r2SCAN+rVV10 predicts that Hg2MnZnS2Se2 (space group P1, #1) ((001)-plane biaxial strain: +3%, cell clamped out of plane) has a highest spin magnetic moment among all atomic sites of 4.431 μ_B. r2SCAN meta-GGA predicts that ordered Y2In0.5Ga0.5N3 (space group P2/m, #10) has a mean atomic volume of 13 Å^3/atom. HSE06 hybrid DFT gives Ti4W3Al (space group Pmmm, #47) a mean atomic volume of 16 Å^3/atom. PET-OMAD-S (machine-learned potential) gives ordered Na0.5Li0.5BeSb (space group P-3m1, #164) a formation energy from the elements of -0.2 eV per atom. PET-MAD-S 1.6 (machine-learned potential) predicts that BeGeN2 (space group I-42d, #122) has a compression modulus of 202 GPa. r2SCAN meta-GGA predicts that Cu2AlSi2 (space group P-3m1, #164) (remark: without LO-TO splitting) has a highest optical phonon frequency at Γ of 311 cm-1. r2SCAN meta-GGA gives MgHfIrIn (space group F-43m, #216) (remark: without LO-TO splitting) a highest optical phonon frequency at Γ of 290 cm-1. HSE06 hybrid DFT predicts that CaCoOS (space group Cmc21) has a calculated bandgap energy of 3.2 eV. AM05 predicts that ZrTaV4 (space group F-43m, #216) has a mean atomic volume of 15 Å^3/atom. HSE06 hybrid DFT gives YCo2P2 (space group I4/mmm, #139) a mean atomic volume of 14 Å^3/atom. r2SCAN meta-GGA predicts that Ta2NbWCu2 (space group Cmmm, #65) has a mean atomic volume of 16 Å^3/atom. DFT-LDA gives TiGaB (space group P-6m2) a wavenumber of the lowest-lying optical phonon at the Brillouin zone centre (negative if imaginary) of 109.2 cm-1. r2SCAN+D3(BJ) predicts that B2PAs (space group P-4m2, #115) has a mean atomic volume of 13 Å^3/atom. MACE-MPA-0 (machine-learned potential) predicts that Ti3Cu4Ga2 (space group P-62m, #189) has a modulus of rigidity (Hill average) of 53.03 GPa, a Young's modulus (Voigt–Reuss–Hill average) of 140.1 GPa, a C11 of 191.7 GPa, a C12 of 95.50 GPa, a C13 of 105.4 GPa and a C33 of 176.4 GPa. DFT (PBEsol) predicts that Be3Cd2Zn2S7 (space group R3m, #160) has a calculated minimum direct band gap of 1.743 eV. r2SCAN meta-GGA predicts that ordered Mg0.2Zn0.8S0.6Te0.4 (space group Imm2, #44) (+2% strain along [100], no Poisson relaxation) (remark: without LO-TO splitting) has a highest optical phonon frequency at Γ of 348 cm-1. r2SCAN+SOC predicts that Co2MnSn (space group Fm-3m) has a net spin moment of 1.3 μ_B/atom. In experiments on it, the saturation moment per atom is 1.27 μB. r2SCAN meta-GGA predicts that Ba2MnZn2P2O2 (space group I4/mmm) (remark: without LO-TO splitting) has a highest optical phonon frequency at Γ of 422 cm-1. GW (G0W0 from HSE06) gives CdS (space group P42/mnm) (-3.6% uniaxial strain along [110], other dimensions held) a calculated minimum direct band gap of 2.599 eV. In the lab, unstrained CdS (P63mc) shows a band gap of 2.42 eV (bulk). r2SCAN meta-GGA predicts that In4BAs3Sb2 (space group R3m, #160) has a D(E) averaged from about 0.2 eV below to about 0.2 eV above EF of 0.072 states/eV per atom. HSE06 hybrid DFT gives YTi2Al6 (space group P6/mmm, #191) a formation energy from the elements of -0.3 eV per atom. DFT-LDA predicts that TiRh5 (space group Cmmm, #65) has a formation energy from the elements of -0.4 eV per atom. HSEsol predicts that CrB-type YGe ((001) plane strained biaxially by -0.8%) (remark: without LO-TO splitting) has a highest optical phonon frequency at Γ of 225 cm-1. HSE06 hybrid DFT predicts that ZnTa2O6 (space group C2) has a shear sound speed (polycrystalline) of 2.748 km s⁻¹ and an elastic Debye temperature θD of 392.4 K. DFT-LDA predicts that Na3Ag3Sb2 (space group R-3m) (-1% uniaxial strain along [0001]) has a mean atomic volume of 24 Å^3/atom. AM05 predicts that Ir2CoAl3 (space group P-3m1, #164) has a mean atomic volume of 13 Å^3/atom. r2SCAN meta-GGA gives ordered Cd0.6Mg0.4Te (space group Imm2, #44) (remark: without LO-TO splitting) a highest optical phonon frequency at Γ of 263 cm-1. MS2 predicts that NbAl (space group Fd-3m, #227) (with the lattice vectors of WAl) has a D(E) averaged from about 0.2 eV below to about 0.2 eV above EF of 0.736 states/eV per atom and a mean carrier speed at the Fermi energy of 4.086 10⁵ m/s. rev-vdW-DF2 predicts that In2Ga3N3As2 (space group R3m, #160) has a mean atomic volume of 18 Å^3/atom. GAM predicts that Au (space group R-3m, #166) (remark: doubtful) has a ΔE vs. FCC of 1.52 meV per atom. DFT (PBEsol) predicts that Si4GeSn3 (space group R3m) (-1% biaxial strain in the (0001) plane) (remark: without LO-TO splitting) has a highest optical phonon frequency at Γ of 439 cm-1. DFT (PBEsol) predicts that Fr5CuO2Te (space group P4/mmm, #123) has a wavenumber of the lowest-lying optical phonon at the Brillouin zone centre (negative if imaginary) of 24.41 cm-1.